| Formula | Case | Theory | Remark | Segregation energy relative to a substitutional site in bulk NiSi (negative = favorable segregation) [eV] |
|---|---|---|---|---|
| P_Si substitutional defect at the (110) twin boundary in MnP-type NiSi | substitutional at the most open Si site, one solute per 0.68 nm² | DFT-r2SCAN | not checked against measurements | -0.10 |